Calculated properties

Y2CdS4 thiospinel was studied in r²SCAN, where its lowest zone-center optical phonon frequency (negative if imaginary) equals 60.63 1/cm, its mean electronic dielectric constant ε_∞ equals 5.523, its orientationally averaged refractive index in the long-wavelength limit equals 2.350 and its n_e − n_o equals 0.000.
Within PET-OMat-S (machine-learned potential), IrCu2Al3 (Fmm2) is found to have a lowest zone-center optical phonon frequency (negative if imaginary) of 72.91 1/cm.
Within PBE+D3, β-indium monoselenide (+0.8% biaxial strain in the (0001) plane) is found to have a lowest zone-center optical phonon frequency (negative if imaginary) of 18.96 1/cm.
Within PET-OMAD-S+D3(BJ) (machine-learned potential), hafnium tetrachloride (P2/c) is found to have a lowest zone-center optical phonon frequency (negative if imaginary) of 41.11 1/cm.